First-principles data

[r²SCAN+rVV10] CaBeO2 (No. 152): net magnetic moment μ = 0.00 Bohr magnetons per atom
[r2SCAN] Er2Pt (011) surface (No. 62): surface formation energy = 1.26 J m-2
[r2SCAN] barium tetraborate (No. 18): net magnetic moment μ = 0.00 Bohr magnetons per atom
[VASP (PBE, initial state)] oxygen-bridged dimer HCC–Si(NH)–O–Si–OCH3 at a strain of −1%: shift of the oxygen 1s core level = 0.02 eV, Si 2p XPS shift of the left-hand atom = 0.69 eV
[r2SCAN] La2BiO2 (105) surface (No. 139): surface formation energy = 0.89 J m-2
[r2SCAN] SrLaAl4 (No. 71): V/N = 26.9 A^3/atom
[VASP (PBEsol with hybrid band edges)] 10^18.85 cm⁻³ Be-doped GaAs from growth at 900 °C and anion share 0.5: common logarithm of the number of holes per cubic centimeter = 18.85, log10 of the compensating charge concentration in cm⁻³ = 15.48, log10 dopant solubility [cm^-3] = 20.20, supersaturation expressed as a chemical potential difference = -0.622 eV
[VASP (PBEsol with hybrid band edges)] CdTe–ZnTe alloy (10% ZnTe) doped with P to 10^18.9 cm⁻³, grown at 1000 °C, anion share 0 and a hydrogen partial pressure of 10^0 bar, with a post-growth anneal at 600 °C: common logarithm of the number of holes per cubic centimeter = 18.13, acceptor level measured from the valence-band edge = 0.0493 eV, log10 dopant solubility [cm^-3] = 19.45, supersaturation expressed as a chemical potential difference = -0.214 eV
[r²SCAN+D4] YGeCl5 (010) surface (No. 12) (remark: perhaps lowered by a distortion): surface formation energy = 0.13 J m-2
[VASP (PBEsol)] Al-doped 4H-SiC (N_Al = 10^20.5 cm⁻³, T_growth = 2200 °C, anion share = 1): common logarithm of the number of holes per cubic centimeter = 20.50, acceptor level measured from the valence-band edge = 0.160 eV, log10 dopant solubility [cm^-3] = 20.70, supersaturation expressed as a chemical potential difference = -0.202 eV
[r²SCAN+rVV10] TlPO3 (C2221): V/N = 16.0 A^3/atom
[our DFT code (PBEsol)] HfO2: polar orthorhombic HfO2 with 1 O and 2 Ti added, and 2 Hf removed, in charge state −2, structure 2317b7: energy relative to the starting structure = -0.38 eV